Simulation summary

[PET-OMAD-S (machine-learned potential)] orthorhombic SnPt3S4 (space group Pmmm, orthorhombic): cell volume per atom = 20.2 Å³ per atom
[GGA-PBEsol] trigonal PdNiAgIn2 (space group P3m1, trigonal), -0.75% isotropic strain within the (0001) plane: N(E) within ~0.2 eV of E_F = 0.517 states/eV per atom, ΔE vs. the undeformed cell = 1.462 meV per atom, avg. in-plane stress (+ = tension) = -1.626 GPa
[SevenNet-0 (machine-learned potential)] orthorhombic ordered Mg0.25Hg0.75S0.5Se0.5 (space group Amm2, orthorhombic): E_form = -0.43 eV atom⁻¹
[GGA-PBE] PtNi7Ge7Si (space group Cm): N(E) within ~0.4 eV of E_F = 0.302 states/eV per atom
[r2SCAN+SOC] Li3AgAuBr5 (space group Imm2) (remark: doubtful: it includes the strain energy of another functional's geometry): E_form = -1.15 eV atom⁻¹
[GGA-PBEsol] moganite (SiO2) (space group C2/c, monoclinic): lowest Γ-point phonon frequency excluding acoustic modes (imaginary reported as negative) = 51.91 cm^-1, mean clamped-ion dielectric constant = 2.458, zero-frequency electronic refractive index (directional average) = 1.568 [measured: SiO2 (amorphous): electronic permittivity = 2.1; SiO2 (quartz, P3121): refractive index = 1.55 (rounded)]
[r²SCAN] 10H-ZnS, uniaxially strained by -1.5% along [11-20]: hole conductivity effective mass (directional harmonic mean) = 0.486 m0 [measured: unstrained ZnS (phase not stated): hole mass = 0.57 m_e (weighted average)]
[GGA-PBEsol] BiSb3Se3Te3, sheet (remark: doubtful): VBM depth below vacuum = 5.54 eV